First-principles data

Mg-Ga compound Mg$_2$Ga (space group P$\bar{6}$2m), Sn$_{Mg}$ center (13-fold site), 1 in 18 by hybrid DFT (HSE06) (remark: doubtful) => DOS within ~0.4 eV of E$_F$ 0.279 states/eV per atom
Sr$_5$As$_3$ (strontium arsenide) (space group P6$_3$/mcm) by r2SCAN+SOC => DOS within ~0.4 eV of E$_F$ 0.247 states/eV per atom